Simulation summary

formula, system, functional, remark, result
a Ga vacancy with added 3 H near the interface of amorphous Al2O3 on amorphous InGa3Zn2O8, 2.2 Å into the amorphous InGa3Zn2O8 from interface 1, TASK, one site in one model; a metastable level in HSE06; the glass itself may hold the carrier; includes a wider rearrangement of the stack; the same calculation in HSE06 missed its lab check, +2/+1 CTL referenced to the VBM of amorphous InGa3Zn2O8 0.54 eV
"V_O with NH added, near the amorphous HfO2/amorphous InGa3Zn2O8 interface", 0.2 Å into the amorphous HfO2 from interface 1, r²SCAN, one site in one model; one charge is only metastable; the glass itself may hold the carrier; the passivant doesn't stay bonded at the defect; includes a wider rearrangement of the stack; the same calculation in HSE06 missed its lab check, +4/+3 CTL referenced to the VBM of amorphous InGa3Zn2O8 1.81 eV; +3/+2 CTL referenced to the VBM of amorphous InGa3Zn2O8 1.90 eV; +2/+1 CTL referenced to the VBM of amorphous InGa3Zn2O8 2.20 eV